Simulation summary

## IrBaCsH<sub>6</sub> (space group F-43m)
DFT-PBEsol results
remark: without LO-TO splitting
highest optical phonon frequency at Γ: 1990 1/cm